First-principles data

At the rev-vdW-DF2 level, Zn(C2H5)(hfac) adsorbed on Ir(111) (hfac: hexafluoroacetylacetonate) (remark: this method missed its lab check; some starts fell apart, so it may be short-lived) shows an adsorption energy E_ads (negative = bound) of -2.58 eV and a ΔE_form, energy zero set by solid Zn and CH4, H2O, HF and H2 gases of 8.69 eV.
At the DFT-r2SCAN level, β-phase Ga2O3 (C2/m) at a doping level of 1.6×10²¹ cm⁻³ (Sn substituting for 4.17% of the Ga atoms) (periodic array of neutral dopants, site beside 6 O, at the undoped r2SCAN lattice, site symmetry m, no spin-orbit coupling) (remark: the same calculation in HSE06 missed its lab check) shows an electron optical effective mass of 0.487 mₑ and a Drude plasma frequency of 2.12 eV.
At the r²SCAN+rVV10 level, SiCl2 on an initially clean (110) surface of NiAl (coverage 1.08 per nm², intact) shows a Bader charge on the adsorbate (net, positive for electron loss) of -0.13 e and a Φ(with adsorbate) − Φ(without adsorbate) of 0.20 eV.
According to ωB97M-V//ωB97X-D3(BJ), the dissociative attachment of a free electron to CH2FBr (gas phase, products CH2F⁻ and Br) (remark: not checked against measurements) has a thermodynamic energy threshold E_thr at 0 K of 2.66 eV.
According to DFT (LDA), the polar Pca2₁ phase of Hf0.5Zr0.5O2 with 6.25 cat.% Gd and compensating vacancies on 1.56% of O sites ((111) film at +3% biaxial strain, one quasi-random Hf15Zr15Gd2O63 cell) (remark: not checked against measurements) has a lattice parameter a of 5.266 Å, a b lattice parameter of 5.082 Å and a lattice parameter c of 5.091 Å.
At the LAK on r²SCAN geometries level, an O atom (bonded to 3 Ga; 3.67 Å from the defect) at interstitial H (charge -1; as a hydroxyl; nearest metals Ga at 2.4 Å, Ga at 2.7 Å, Ga at 2.8 Å, Ga at 2.9 Å and Ga at 3.1 Å) in amorphous Ga2O3 (remark: such values missed their lab check; a learned potential made the glass; metals trap two of the electrons, and in HSE06 such forms are almost never as stable as charge +1) shows a ¹⁷O quadrupole coupling constant (C_Q) of 4.93 MHz.
At the DD-RSH-CAM level, the point defect H_{i} in tetragonal perovskite TiBaO3 (remark: the perfect host is probably unstable at 0 K) shows a nearest-neighbor H-O distance (charge state +1) of 0.95 Å and a nearest-neighbor H-O distance (charge state 0) of 0.95 Å.
At the LAK + Boltzmann transport with a constant mean free path level, Ti2GeC MAX phase (r2SCAN structure) (remark: not checked against measurements) shows a three-axis-averaged transverse orbital Δρ/ρ(0) at Bℓ = 100 T nm (ℓ the mean free path) of 0.78 %, a three-axis-averaged transverse orbital Δρ/ρ(0) at Bℓ = 1000 T nm (ℓ the mean free path) of 21 %, an orbital Δρ∥/ρ0 averaged over three axes at Bℓ = 100 T·nm of 0.24 % and an orbital Δρ∥/ρ0 averaged over three axes at Bℓ = 1000 T·nm of 5.9 %.
According to r²SCAN+rVV10, a rearranged form of fluorinated monoclinic ZrO2(-111), with F, after replacing 3.0 O per nm² by 2 F each (1.33 nm² cell) (remark: a rebuilt layer, which a real surface needn't reach) has a mean net atomic charge (Bader) before modification, surface Zr that gains 1 added F neighbors of 2.75 e, a mean QTAIM (Bader) atomic charge of surface Zr in the modified surface, 1 added F attached of 2.76 e, a mean bond distance ⟨r⟩ before surface treatment for the surviving backbonds to F and O of a surface Zr atom to which the treatment attaches 1 new F of 2.149 Å and a post-modification mean length of intact back-bonds to F and O at surface Zr sites with 1 added F of 2.157 Å.
According to r²SCAN+rVV10, one tantalum atom on free-standing monolayer 1H-WSe2 with one tungsten vacancy (where it lands from above) (remark: the spin state depends on the k-mesh) has a site-projected moment of Ta (Hirshfeld scheme) of 0.06 μB and a net spin moment of 1 μB.
At the rev-vdW-DF2 level, the reaction TiCl* → Ti* + Cl* on Si-terminated C54-TiSi2(111) shows a dTS(Ti-Cl), breaking bond of 3.52 Å, an absolute value of the transition-state imaginary frequency, frozen slab of 105 cm⁻¹, a net charge on the adsorbate at the saddle point (Bader partitioning) of 0.35 e and a ZPE(TS) − ZPE(reactant state) of -0.01 eV.
According to rev-vdW-DF2, an ordered monolayer of the phosphonic acid C11H25O4P (R-PO(OH)2 → RPO3H* + H*, R = 11-hydroxyundecyl, H* on a surface anion) on bare monoclinic HfO2(001) (3.79 molecules per nm², 1 per cell) (remark: this kind of calculation missed its lab check; includes a rearrangement of the surface) has an adlayer thickness from the outermost atom of the uncoated surface to that of the adsorbates, disregarding hydrogen of 11.7 Å.
At the one-shot HSE06 on r²SCAN+rVV10 orbitals and geometries level, a free-standing (001) slab of polar orthorhombic (Pca21) HfO2 with 6 cation layers (polar axis c, 1×2 cell, with 2 × (OH⁻ added on the positive face and H⁺ added on the negative face), doped with 2 La for Hf and 1 O vacancy per 52 Å² cell, dopants in the middle layers) (remark: not checked against measurements; the doped film is only metastable; sensitive to the arrangement of H; the k-mesh can miss a band edge) shows an ionization energy (IE) of the surface toward which the polarization points of 7.32 eV, an ionization potential (IP) of the negative polar face of 7.78 eV, an electron affinity E_vac − EC on the side with positive bound polarization charge of 1.97 eV, an electron affinity (EA) on the face with negative polarisation charge of 2.43 eV and a calculated electronic band gap (counting any surface states) of 5.35 eV.
At the rev-vdW-DF2 level, MoCl5 adsorbate on the clean (111) surface of copper (coverage 1.14 per nm², intact) (remark: the same calculation in r2SCAN+rVV10 missed its lab check) shows an adsorption energy (negative if bound) of -2.76 eV.
According to transition-state theory on r²SCAN+rVV10, the reaction O-H* + AlMe2(OiPr) → O-AlMe(OiPr)* + CH4 (AlMe2(OiPr) = isopropoxodimethylaluminium) at a full inhibitor layer of aniline (bound by aniline + OH* → C6H6N* + H2O; 4.5 per nm²), less one molecule per cell, on amorphous Al2O3 with 7.2 OH/nm² (1.11 nm² cell, gas at 10 Pa) (remark: not checked against measurements; an unconfirmed saddle; one patch of a glass that a learned potential made; other bonds change too; the slab has a lower form; with estimated vibrations) has a log₁₀ of the net reaction rate per surface site (s⁻¹) at 150 °C, side reactions ignored of -1.1, a log₁₀ of the net reaction rate per surface site (s⁻¹) at 250 °C, side reactions ignored of -2.2 and a log₁₀ of the net reaction rate per surface site (s⁻¹) at 350 °C, side reactions ignored of -2.9.
At the r²SCAN-D4/SMD//B3LYP-D4 level, aqueous Si-O scission with HF as the etching species (SiF3-OSi(OH)F2 cluster for SiO2) (3 further explicit waters, etchant at 1 mol/L, associative path) (remark: this method missed its lab check; in ωB97M-V/SMD it lies below a neighboring minimum, so is no barrier from that side) shows a G_rel of the 3rd TS (H transfer, T = 25 °C, zero at separated reactants) of -11.6 kJ mol⁻¹.
According to r²SCAN+rVV10, Sr-substituted m-phase Hf0.5Zr0.5O2 (P21/c) with a Sr cation fraction of 3.12% and a compensating O-vacancy fraction of 1.56% (clamped to the polar phase's (001) plane at +3% biaxial strain, in its own lowest orientation, one quasi-random Zr16Hf15SrO63 cell) (remark: not checked against measurements) has a mean static k value at fixed strain of 19.1, a clamped out-of-plane static permittivity, with the long and twofold axes both in the film plane of 20.9, an ε∞ (mean) of 4.66, a lowest eigenvalue of the clamped static dielectric tensor of 16.3, an intermediate principal static dielectric constant at constant strain of 20.1 and a maximum principal value of the clamped static dielectric tensor (constant strain) of 20.9.
At the r²SCAN with HSE06 band edges level, the point defect C_{Be} in bromellite (BeO) (in the growth that favours it most, with chemical potentials relative to the elements of 0 eV for C and -3.79 eV for Be) (remark: an unsure finite-size correction; not checked against measurements) shows a ΔEf(q = -3) with the Fermi energy at the VBM of 25.70 eV and a ΔEf(q = -4) with the Fermi energy at the VBM of 33.71 eV.
According to LAK on r²SCAN geometries, a Ga atom (bonded to 4 O at 1.81 to 1.88 Å) (the lower in coupling of 2 such) in amorphous In-Ga-Zn oxide (In:Ga:Zn = 3:2:1) (defect-free, quenched sample 2) (remark: such values missed their lab check; a learned potential made the glass) has a C_Q(⁷¹Ga) of 11.8 MHz.
According to r²SCAN+rVV10, the reaction Si-N + H2 → Si-H + H-N of one molecule with one Si-N bond in amorphous silicon nitride with 20 at.% incorporated H (SiN:H, simulated as Si44N62H26) (at one 1.71 Å bond picked as typical, with the attacked Si bonded to 4 N, and the leaving N to 3 Si at angles of 117° and 126° to the bond) (remark: this method missed its lab check on reaction energies; the glass is a bond-switching model; the attacked bond doesn't fully break) has a ΔEr with respect to the isolated gas molecule and the empty glass host (exothermic if < 0) of 2.00 eV.
At the LAK + Boltzmann transport level, hcp Ru(0001) roughened by 0.5 monolayer of its own atoms on random lattice sites and then with 7.9 O atoms per nm², deposited at random and annealed (mean of 2 samples, 101 Å² surface cell) (remark: the same calculation in r2SCAN missed its lab check) shows a 1 − p, with p the Fuchs specularity parameter (0 for specular reflection) of 0.832 and a surface-scattering contribution to the resistivity–thickness product per surface, thick-film limit of 5.96 μΩ cm nm.
According to DD-PBE0 on HSE06 geometries, the point defect Y_{In} in bixbyite In2O3 (Ia-3) (charge +1, spin 1/2, on the In site with 6 O at a mean 2.19 Å, about C2 symmetry, nucleus: In with 5 O at 2.10 to 2.20 Å, 2.53 Å from the atom with the most spin, mean of 2 alike) has a ¹¹⁵In nuclear quadrupole coupling constant of -124 MHz and a N↑ − N↓ in the atom's Voronoi cell of -0.003 electrons.
At the B2GP-PLYP-D3(BJ)//ωB97X-D3(BJ) level, the gas-phase dissociative ionization e⁻ + OsO2F → OsO2⁺ + F + 2 e⁻ (remark: not checked against measurements) shows a thermodynamic energy threshold E_thr at 0 K of 14.82 eV.
According to LAK + Boltzmann transport with a constant relaxation time, Pb3Ca5 (P6_3/mcm) (r2SCAN structure) (remark: the same calculation in r2SCAN missed its lab check on Hall coefficients for a constant mean free path; so anisotropic that a polycrystal's value can lie far from the mean) has an ordinary low-field Hall coefficient RH for B ∥ a at 295 K (negative for electrons) of -2.75 ×10⁻¹⁰ m³/C, an initial slope dρ_H/dB of the ordinary Hall resistivity at 295 K for B ∥ c (negative if electron-like) of -23.9 ×10⁻¹⁰ m³/C and a directional mean of the ordinary Hall coefficient for ωcτ ≪ 1 at 295 K (RH < 0 for electrons) of -9.81 ×10⁻¹⁰ m³/C.